Crystal	System	Theory	Remark	Result
bare Mo(110) surface	reaction MoO2Cl2 → MoO2Cl* + Cl* at a full inhibitor layer of N,N-dimethylaniline (bound by PhNMe2 → C8H10N* + ½ H2; 2.0 per nm²), less one molecule per cell,, at a gas pressure of 10 Pa, in a 1.54 nm² simulation cell	transition-state theory on optB88-vdW//r2SCAN+rVV10	not checked against measurements; a lower path may exist; from a constrained structure, not a true saddle; its electronic state is in doubt; the top may be a constrained point on the way into the layer; with estimated vibrations	log10 of the rate constant of the reaction from the adsorbed state in s⁻¹ (400 °C) -11.8
otherwise clean GaN(10-10), with one Al atom in the nearest like top site that isn't bonded to the site	reaction H* + H* → H2(g) (recombinative desorption) at two bonded surface atoms (Ga-H and N-H), 1.32 nm² slab cell	transition-state theory on RPBE//r2SCAN+rVV10	r2SCAN+rVV10 missed its lab check on barriers	log10 of the rate constant of crossing the barrier in s⁻¹ (700 °C) 1.6; log10 of the rate constant of crossing the barrier in s⁻¹ (900 °C) 3.6; log10 of the rate constant of crossing the barrier in s⁻¹ (1100 °C) 5.1